First-principles data

We ran PBEsol on the NiMnTe2(11-20) surface (R-3m, No. 166) (7.6 Å thick film) and found that its electronic DOS in a window of about ±0.2 eV centered on the Fermi energy is 0.718 states/eV per atom, its degree of spin polarisation around EF is 16.34 % and its maximum atom-resolved spin moment is 3.992 μB.

When the WCaO4(001) surface (I4_1/a, No. 88) (11.5 Å thick film) is calculated with PBE, the electron affinity χ is 3.64 eV.

We ran MACE-MPA-0+D3(BJ) (machine-learned potential) on In4Te3S (Pm, No. 6) and found that its E_form is -0.33 eV atom⁻¹.

When Ti2SnGeO8 (P-1) is calculated with PBE (remark: doubtful: it includes the strain energy of another functional's geometry), the mixing energy relative to Sn3GeO8 and Ti3GeO8 in the C2/m structure is 26.02 meV per atom.